First-principles data

crystal; space group; case; theory; result
zinc-blende beryllium sulfide; -; for T = 300 K; r2SCAN; "cubic-to-harmonic force ratio in percent at classical thermal displacements 15; four-phonon percentage of the total scattering rate of heat-carrying phonons 5; percentage of lattice thermal conductivity from wave-like tunnelling 0.00"
MgCoO2; P21/m; at 600 K; r²SCAN+U; "cubic-to-harmonic force ratio in percent at classical thermal displacements 22; four-phonon percentage of the total scattering rate of heat-carrying phonons 10"
Ta3Sn; Pm-3n; at 600 K; r2SCAN; "cubic-to-harmonic force ratio in percent at classical thermal displacements 19; four-phonon percentage of the total scattering rate of heat-carrying phonons 20; percentage of lattice thermal conductivity from wave-like tunnelling 9"
Pd(SeO3)2; P21/c; at 300 K; r2SCAN; "cubic-to-harmonic force ratio in percent at classical thermal displacements 14; four-phonon percentage of the total scattering rate of heat-carrying phonons 7; percentage of lattice thermal conductivity from wave-like tunnelling 2"
stibnite antimony trisulfide; -; for T = 300 K; r²SCAN+rVV10; "cubic-to-harmonic force ratio in percent at classical thermal displacements 17; four-phonon percentage of the total scattering rate of heat-carrying phonons 13; percentage of lattice thermal conductivity from wave-like tunnelling 18"
orthorhombic CaTe₂O₅; Pbcn; for T = 300 K; r2SCAN; "cubic-to-harmonic force ratio in percent at classical thermal displacements 17; four-phonon percentage of the total scattering rate of heat-carrying phonons 20; percentage of lattice thermal conductivity from wave-like tunnelling 25"
SnHPO3; Cc; at 300 K; r²SCAN+rVV10; "cubic-to-harmonic force ratio in percent at classical thermal displacements 15; four-phonon percentage of the total scattering rate of heat-carrying phonons 21; percentage of lattice thermal conductivity from wave-like tunnelling 10"
2H-silver; -; for T = 300 K; r2SCAN; "cubic-to-harmonic force ratio in percent at classical thermal displacements 26; four-phonon percentage of the total scattering rate of heat-carrying phonons 21; percentage of lattice thermal conductivity from wave-like tunnelling 2"